Crystal, Case, Method, Remark, Result
4H-silicon carbide, "Al replacing Si paired with Al replacing Si, 4H polytype, charge 0, spin 1, on the quasi-cubic site of Si and the quasi-cubic site of Si, about Cs symmetry, nucleus: Al with 4 C at 1.96 to 2.00 Å, part of the defect, 1.99 Å from the atom with the most spin, mean of 2 alike", DFT-HSE06, the ground state is unsure; probably depends on the cell's size, ²⁷Al C_Q 5.25 MHz; η 0.43; Voronoi spin population of the atom 0.031 electrons; s-orbital spin population in the atom's PAW sphere -0.004 electrons; local p-channel spin population (PAW-sphere projection) 0.020 electrons; d-orbital spin population in the atom's PAW sphere 0.014 electrons
pre-reaction complex of the gas-phase silylation AlCl3 + Si2Cl6 → Al(SiCl3)Cl2 + SiCl4, singlet state, PW6B95-D3(BJ)//ωB97X-D3(BJ), not checked against measurements, "H_rel (298 K, separated reactants as zero) -38.5 kJ/mol"
the gas-phase dissociation Nb(SiH3)Cl4 → NbCl4 + SiH3, -, CCSD(T)//ωB97X-D3(BJ), not checked against measurements, dissociation energy at 0 K 1.46 eV
clean (10-10) facet of AlN, "ordered monolayer of the phosphonic acid C6H2F5O3P (R-PO(OH)2 → RPO3H* + H*, R = pentafluorophenyl, H* on a surface anion), Γ = 3.24 molecules nm⁻², 2/cell", rev-vdW-DF2, "not checked against measurements; protons moved, so the layer isn't quite the equation's product", reaction energy per molecule relative to the uncoated surface and gas-phase molecules (negative = favorable) -6.96 eV; area-normalised energy of reaction between the uncoated substrate and the vapour (negative when exothermic) -22.5 eV/nm²
"SiH2(SiH3)-Br + H2O (aqueous Si-Br cleavage assisted by HF, cluster model of halogen-etched Si)", "microsolvated by 3 extra waters, 1 mol/L etchant, associative route", LC-ωPBE-D3(BJ)/SMD//B3LYP-D4, "this method missed its lab check; another of the molecules may react from a side branch more easily; rough, as its top isn't a saddle", largest free energy barrier at 25 °C measured from the reactants or any preceding minimum 31.6 kJ/mol; per-bond log10 TST rate (rate in s⁻¹) for 1 M etchant at T = 25 °C 7.3
H grain-boundary diffusion in fcc Au along the Σ5 (210)[001] symmetric tilt boundary, -, RPBE, the same calculation in r2SCAN missed its lab check, hydrogen interstitial migration energy in the [001] direction 0.19 eV; hydrogen interstitial migration energy in the [1-20] direction 0.20 eV
clean Ir(111) surface, "C atom (bonded to 2 H, N and C) of intact adsorbed HNEtMe, adsorbed at an areal density of 0.98/nm²", r2SCAN ΔSCF on r2SCAN+rVV10 geometries, not checked against measurements, "core-level C 1s binding-energy shift (relative to C bonded to 2 H, N and C in gaseous HNEtMe, after adding the adsorbate-free surface's work function) -0.26 eV; initial-state part of the C 1s shift (relative to C bonded to 2 H, N and C in gaseous HNEtMe, after adding the adsorbate-free surface's work function) 2.09 eV; final-state (screening) part of the C 1s shift (relative to C bonded to 2 H, N and C in gaseous HNEtMe, after adding the adsorbate-free surface's work function) -2.35 eV"
HO2⁻(aq) oxidation of the Si–C bond of the SiC or SiCO cluster model SiF3–CH2SiH3, "microsolvated by 3 additional H2O, c(etchant) = 1 mol/L, oxidation in multiple steps", DLPNO-CCSD(T)/CBS//B3LYP-D4 plus ωB97M-V/SMD solvation, this method missed its lab check, "ΔG‡(25 °C, largest rise from reactants or any earlier minimum, incl. off-path) 129.5 kJ/mol; per-bond log10 TST rate (rate in s⁻¹) for 1 M etchant at T = 25 °C -9.9"
"initially bare α-Al2O3(0001), then modified (O replaced by 2 F: 10.2 per nm²)", "recoil ejection of AlF from the surface, kick along the outward normal to the group AlF as a whole with ligands that it shared with its neighbours, which has 1 Al-O, 3 Al-F and 1 F-Al bonds to the surface and whose Al lies 2.74 Å below the highest atom, 1.37 nm² cell at 0 K, one trajectory after a recoil of 19.17 eV, the departing fragment being the kicked atoms with any ligands that hung on them, less any that have broken away", r2SCAN molecular dynamics, -, "restoring force acting on the outgoing fragment, t = 6.04 fs 5.21 eV/Å; restoring force acting on the outgoing fragment, t = 12.22 fs 6.12 eV/Å; restoring force acting on the outgoing fragment, t = 18.79 fs 6.92 eV/Å; restoring force acting on the outgoing fragment, t = 26.94 fs 6.54 eV/Å; restoring force acting on the outgoing fragment, t = 37.43 fs 7.04 eV/Å; restoring force acting on the outgoing fragment, t = 51.76 fs 1.24 eV/Å"
amorphous In-Ga-Zn oxide (In:Ga:Zn = 1:4:1), "O atom (bonded to 3 Ga; 2.89 Å from the defect) at an O vacancy (charge +2; the missing O was bonded to 1 In, 2 Ga and 1 Zn; nearest metals Ga at 1.9 Å, Zn at 2.2 Å, In at 2.3 Å, Ga at 2.4 Å and Ga at 3.5 Å)", DFT-r2SCAN, "not checked against measurements; a learned potential made the glass; includes a lasting rearrangement of the glass; without the cell's charged background, about 0.2 eV higher per unit of positive charge; with the core hole its sign may differ", initial-state O 1s core-level shift (CLS) from the mean O binding energy in the defect-free film 0.28 eV; initial-state oxygen 1s core-electron binding energy minus that of the same atom without the defect 0.20 eV
Ta(NMe2)5 adsorbed on bare In0.5Ga0.5As(110), "coverage 0.51 per nm², intact", HSE06-D3//r2SCAN+rVV10, the same calculation in r2SCAN+rVV10 missed its lab check; the alloy is an ordered stand-in, adsorbate binding energy E_b (more negative = stronger binding) -1.58 eV
otherwise hydrogen-covered silicon (001)-(2×1) surface, "reaction GeH3* + H* → GeH2* + H2(g) (elimination from an adsorbed fragment; the group's H leaves with the other site's H) at neighbouring atoms of two dimers in one row (Ge-GeH3 and Ge-H), slab model with a 2.36 nm² lateral cell", RPBE//r2SCAN+rVV10, not checked against measurements, "reverse reaction barrier, largest minimum-to-saddle-point rise 1.37 eV"